Computed values

1. Al3PAs2 (P3m1): LDA bulk modulus B0 80 GPa
2. Co2AlGe (P4/mmm): HSE bulk modulus B0 179 GPa
3. ordered KMgP0.5Sb0.5 (P4mm): GGA-PBEsol bulk modulus B0 28 GPa
4. Ru2GeAl (P4/mmm): PET-OMat-S (machine-learned potential) bulk modulus B0 202 GPa
5. Cs2Al2As2S (C2/m): GGA-PBEsol bulk modulus B0 28 GPa
6. Mg3Au2Ag3 (P-62m): GGA-PBEsol bulk modulus B0 85 GPa
7. CaInAlCl2F4 (C2): GGA-PBEsol bulk modulus B0 23 GPa
8. Cd2Hg2SeTe3 (P3m1): GGA-PBEsol bulk modulus B0 43 GPa
9. YMo2Al4 (I4/mmm): GGA-PBEsol bulk modulus B0 140 GPa
10. BaSrPtO3 (C2/m): GGA-PBEsol bulk modulus B0 107 GPa
11. Rb2SiH6 (Fm-3m): LDA bulk modulus B0 24 GPa
12. LaYPdCu (Amm2): MACE-MPA-0 (machine-learned potential) bulk modulus B0 59 GPa